Calculated properties

formula & method & shortest Hf-Hf distance [Å] & shortest Hf-N distance [Å] & shortest N-N distance [Å] \\
\hline
Σ27 (115)[1-10] symmetric tilt grain boundary in rock-salt HfN & r2SCAN meta-GGA & 3.07 & 2.08 & 2.65 \\